Calculated properties

4H-SiC (P63mc) with Al on 6.25% of the C sites (3.0×10²¹ cm⁻³), periodic array of neutral dopants, site beside 4 Si (hexagonal), at the undoped r2SCAN lattice, site symmetry 3m, no spin-orbit coupling / LAK on r2SCAN geometries (remark: not checked against measurements; another form is close in energy, and other methods may prefer it) / shift on doping of the lowest level into which the valence band edge splits (majority spin) -0.276 eV / spectral weight of the lowest level into which the valence band edge splits (majority spin) 70 % / shift on doping of the second-lowest level into which the valence band edge splits (majority spin) 2.499 eV / spectral weight of the second-lowest level into which the valence band edge splits (majority spin) 16 %
the reaction 3/2 RhSi(s) + Rh(CH2CHCH2)3(g) → 1/2 Rh5Si3(s) + 21/4 C(s) + 15/4 CH4(g) / rev-vdW-DF2 (remark: this method missed its lab check, putting depositions too far uphill) / electronic reaction energy -5.80 eV / reaction free energy with each gas at 1 bar (200 °C) -7.54 eV / reaction free energy with each gas at 1 bar (300 °C) -7.87 eV / reaction free energy with each gas at 1 bar (400 °C) -8.18 eV